First-principles data

1. Cd2HgZn2S5 (space group Cm, no. 8): PW91 (remark: doubtful: it includes the strain energy of another functional's geometry) formation energy from the elements -0.63 eV atom⁻¹
2. SrCaTiZrO6 (space group F-43m, no. 216): PBE (remark: doubtful: it includes the strain energy of another functional's geometry) formation energy from the elements -3.14 eV atom⁻¹
3. Li2AgCl3 (space group C2/m, no. 12): SevenNet-0+D3(BJ) (machine-learned potential) formation energy from the elements -1.50 eV atom⁻¹
4. LaMn2Ag3 (space group P6/mmm): revPBE (remark: doubtful: it includes the strain energy of another functional's geometry) formation energy from the elements 0.09 eV atom⁻¹
5. AlTaO4 (space group P-4m2, no. 115): SevenNet-l3i5+D3(BJ) (machine-learned potential) formation energy from the elements -2.74 eV atom⁻¹
6. Ru2CoNi (space group P2/m, no. 10): PBEsol formation energy from the elements 0.19 eV atom⁻¹
7. MnSe2 (space group Pa-3, no. 205): r2SCAN (remark: doubtful: it includes the strain energy of another functional's geometry) formation energy from the elements -0.28 eV atom⁻¹
8. SrAl2Si2 (space group P-3m1, no. 164): r2SCAN (remark: doubtful: it includes the strain energy of another functional's geometry) formation energy from the elements -0.36 eV atom⁻¹
9. AgAu (space group R-3m, no. 166): PET-OMat-S (machine-learned potential) formation energy from the elements -0.05 eV atom⁻¹; vs expt.: Ag0.5Au0.5 (alloy, Fm-3m): formation enthalpy -0.95 kcal/mol (solid solution)
10. ScIn3C3 (space group P-6m2, no. 187): PET-OMat-S (machine-learned potential) formation energy from the elements 0.93 eV atom⁻¹
11. Sc2Ni2N3Cl3 (space group P-6m2, no. 187): r2SCAN (remark: doubtful: it includes the strain energy of another functional's geometry) formation energy from the elements -0.81 eV atom⁻¹
12. Cd6SSe2Te3 (space group P3m1, no. 156): PBEsol formation energy from the elements -0.45 eV atom⁻¹
13. Mo2S3Te (space group P3m1, no. 156): PET-MAD-S 1.6 (machine-learned potential) (remark: doubtful: it includes the strain energy of another functional's geometry) formation energy from the elements -0.78 eV atom⁻¹
14. Ti4TaGa4Al (space group C2/m, no. 12): SevenNet-l3i5 (machine-learned potential) formation energy from the elements -0.43 eV atom⁻¹
15. SbBN2 (space group P-3m1): rev-vdW-DF2 formation energy from the elements 0.39 eV atom⁻¹
16. KScHf2O6 (space group Amm2, no. 38): PBE formation energy from the elements -3.14 eV atom⁻¹
17. TiWAl10 (space group P312, no. 149): PBE formation energy from the elements -0.17 eV atom⁻¹
18. InGaPAs (space group R3m): PBEsol formation energy from the elements -0.26 eV atom⁻¹
19. ZrTiI8 (space group P2, no. 3): PET-OMAD-S+D3(BJ) (machine-learned potential) formation energy from the elements -1.19 eV atom⁻¹
20. Mn5Pt3Ni2 (space group P4/mmm, no. 123): AM05 (remark: doubtful: it includes the strain energy of another functional's geometry) formation energy from the elements -0.09 eV atom⁻¹
21. Ga3PAs2 (space group Cm, no. 8), ordered, space group Cm: PBE+D3(BJ) (remark: doubtful: it includes the strain energy of another functional's geometry) formation energy from the elements -0.34 eV atom⁻¹
22. K2VF7 (space group Pmmn, no. 59): PBE+U formation energy from the elements -2.98 eV atom⁻¹
23. ZnTe (space group P63/mmc, no. 194): PBE formation energy from the elements -0.15 eV atom⁻¹; vs expt.: ZnTe (zincblende (B3), F-43m): formation enthalpy -120 kJ/mol, or -0.624 eV/atom (298 K)
24. LaBiAl2O6 (space group P4/nbm, no. 125): PBE+D3 (remark: doubtful: it includes the strain energy of another functional's geometry) formation energy from the elements -2.73 eV atom⁻¹